Computed values

Crystal & Space group & Case & Method & Result \\
\hline
BiO2 & C2/c & (110) surface & HSE06, as a correction to r2SCAN+rVV10 & HSE06-calculated ionization energy (IE) 6.21 eV; depth of the HSE06 conduction band edge below the vacuum level at the most stable surface 3.62 eV \\
Sc3ZrO & Cm & (111) surface & r2SCAN meta-GGA & γ$_{surf}$ 1.5 J m-2 \\